## L10 VIr (P4/mmm, #123)
r2SCAN results
calculated bandgap energy: 0.00 eV

## K3H2 (P-3m1)
r2SCAN results
energy width ΔE of the transparent range above the lowest plasmon resonance: 2.18 eV
spectral bandwidth of optical hyperbolicity: 1.21 eV
CIELAB chroma: 11
L* value: 50
a*: -5
CIE b*: -10

## SrPdH$_2$ (P4$_2$/mmc, #131)
r2SCAN results
magnetic moment per atom: 0.00 μB/atom

## NaNbI$_2$Cl$_6$ (P$\bar{1}$, #2)
optB86b-vdW results
mass density: 3.27 g/cm3
decomposition energy (negative if stable): 47 meV/atom

## Cs2CdO2 (Ibam)
a calculation of effective masses (r2SCAN on HSE06's structure, without spin-orbit coupling) results
r²SCAN mean hole effective mass m$_h$*: 5.14 m_0
electron density-of-states effective mass: 0.36 m_0
lightest principal electron mass: 0.32 m_0
m*$_e$ along the heaviest axis: 0.45 m_0
interband spacing to the next-higher band at the electron band edge: 2.31 eV
DOS effective mass m$_d$* for holes: 9.01 m_0

## BaI$_2$ (Fm$\bar{3}$m, #225), temperature: 300
r2SCAN+rVV10 results
largest principal value of the r2SCAN BTE lattice thermal conductivity tensor at room temperature: 1.24 W/(m K)
lattice contribution to the thermal conductivity along the least conducting axis at room temperature, calculated by solving the BTE with the r²SCAN functional: 1.24 W/(m K)
ratio of maximum to minimum directional lattice thermal conductivity at room temperature from the Boltzmann transport equation with the r2SCAN functional: 1.00
average lattice thermal conductivity κ$_L$ at room temperature without isotope scattering (Boltzmann transport equation, r2SCAN): 1.24 W/(m K)
mean relative phonon linewidth at room temperature (BTE, r2SCAN): 5.0 %
off-diagonal share of the lattice thermal conductivity at room temperature from r2SCAN Boltzmann transport: 8 %

## CaMg$_2$Sb$_2$ (P$\bar{3}$m1, #164)
PET-OMAD, Reuss's bound at 300 K (on a structure that the potential relaxed and DFT didn't) results
MLFF Reuss bound on the bulk modulus at room temperature: 37 GPa

## RbNaTa$_2$O$_6$ (R3m, #160)
r2SCAN results
static relative permittivity: 151.6